Calculated properties

* free-standing slab model of the anatase (I41/amd) TiO$_2$ (112) surface containing 6 cation layers, each surface carrying 1 added H$_2$O per 29 Å²: one-shot HSE06 on r2SCAN+rVV10 orbitals and geometries (remark: not checked against measurements; sensitive to the arrangement of H; one-shot gaps come out too wide in this compound; the k-mesh can miss a band edge) electron affinity (from the bulk band edge, mean of both faces) 3.98 eV
* a-InGaZnO$_4$ (cooling rate 270 K/ps), Ga atom (bonded to 4 O; 3.96 Å from the defect) at interstitial H (charge -1; as a hydroxyl; nearest metals Zn at 2.5 Å, Ga at 2.8 Å, In at 2.9 Å, Zn at 3.0 Å and Ga at 3.1 Å): HSE06 on r2SCAN geometries (remark: such values missed their lab check; a learned potential made the glass; metals trap two of the electrons, and in HSE06 such forms are almost never as stable as charge +1; includes a lasting rearrangement of the glass) quadrupole coupling C_Q of ⁷¹Ga -22.9 MHz
* N$_2$_i molecule in a-In-Ga-Zn-O at an In:Ga:Zn atomic ratio of 2:2:1, 0 charge state, N$_2$ molecule, neither N coordinated to a metal cation: r²SCAN (remark: a learned potential made the glass) N-N bond length 1.096 Å, highest harmonic wavenumber of the defect's atoms, with the host held 2365 cm-1, mean Bader charge of that N -0.05 e
* chlorine-on-oxygen substitutional defect in amorphous indium-gallium-zinc oxide (In:Ga:Zn molar ratio of 10:1:1): r²SCAN (remark: a learned potential made the glass; not checked against measurements; the sites that gave a value needn't be typical) standard deviation over sites of the reaction energy of filling the O vacancy (from ½Cl2, charge 0 when empty and +1 when filled, Fermi level at the conduction band minimum) 0.66 eV, standard deviation over sites of the reaction energy of filling the O vacancy (from ½Cl2, charge +2 when empty and +1 when filled, Fermi level at the conduction band minimum) 0.34 eV
* polar orthorhombic (Pca2_1) HfO$_2$, Gd on 6.25% of cation sites, Ti on 3.12% of cation sites, compensating O vacancies on 1.56% of O sites, σ = 0, Hf$_{29}$Gd$_2$TiO$_{63}$ SQS (one configuration), homogeneous P reversal through Pbcm, O anions traversing the metal planes: HSE06 on r2SCAN+rVV10 geometries (remark: 4f levels left out) calculated band gap (at the transition state) 4.5 eV
* layered hexagonal (held flat) GaN with Zn on 12.5% of the cation sites and Mo on 4.17% of the cation sites, stress-free, one quasi-random Ga40Zn6Mo2N48 cell: GGA-PBEsol (remark: not checked against measurements) energy relative to the wurtzite phase 345.6 meV per formula unit
* trigonal yttrium oxyfluoride, Zr atom occupying an Y lattice site: HSE distance from the Zr atom to its nearest neighbour, O (charge +1) 2.06 Å, displacement of the Zr atom from the lattice site (charge +1) 0.12 Å, distance from the Zr atom to its nearest neighbour, O (charge 0) 2.13 Å, displacement of the Zr atom from the lattice site (charge 0) 0.16 Å, distance from the Zr atom to its nearest neighbour, O (charge -1) 2.08 Å, displacement of the Zr atom from the lattice site (charge -1) 0.32 Å
* rhombohedral germanium telluride, Si at an interstitial site: G₀W₀@r2SCAN + r2SCAN+rVV10 relaxation energies (remark: a lower state may be missing; spin-orbit coupling matters here, and is left out; a charge may not be stable; the guest may have taken a host atom's site; not converged with the cell's size; not checked against measurements) transition level above valence band (+2/+1) 0.32 eV
* NCO⁻ + Si DEA channel of gaseous Si(NCO): B2GP-PLYP-D3(BJ)//ωB97X-D3(BJ) (remark: not checked against measurements) thermochemical threshold energy at 0 K 1.17 eV
* gas-phase electron-impact dissociative ionization CF$_3$CHF + e⁻ → F⁺ + C$_2$HF$_3$ + 2e⁻, parent molecule: 1,2,2,2-tetrafluoroethyl radical: ωB97M-V//ωB97X-D3(BJ) (remark: not checked against measurements) thermochemical threshold energy at 0 K 20.32 eV
* [1$\bar{2}$10](30$\bar{3}$1) symmetric tilt GB (tilt axis, then GB plane) in hcp Re: PBEsol + Landauer transport (remark: the same calculation in r2SCAN missed its lab check; may depend on the cell's size) specific resistance 1.03 fΩ m², mean electron reflection probability 54.4 %, Landauer conductance per area 0.5287 ×10¹⁵ S/m²
* bare Mo(110) slab, tricarbonyl(cycloheptatriene)molybdenum adsorbed, A = 1.12 nm², P = 10 Pa: transition-state theory on optB88-vdW//r2SCAN+rVV10 (remark: not checked against measurements; the adsorbed molecule has a nearly broken bond) log10 of the equilibrium fractional coverage by the intact molecule, ignoring reactions (250 °C) 0.0